r²SCAN gives tetragonal Hf1 N3 Ti1 W1 (No. 107) a directionally averaged bare plasma frequency of 7.070 eV, a ħω_p,ab of 8.615 eV, a ħω_p,c of 1.242 eV, an orientationally averaged ρλ figure of merit of 7.659 10⁻¹⁶ Ω m², an in-plane ρλ product of 5.161 10⁻¹⁶ Ω m² and a ρλ figure of merit for c-axis transport of 240.1 10⁻¹⁶ Ω m².